Calculated properties

effective-mass theory with HSE06 parameters and dopant level, in ionisation statistics predicts that +0.6%-strained GaP with Mg impurities at a density of 1×10¹⁴ cm⁻³ has a freeze-out temp. of 61.8 K.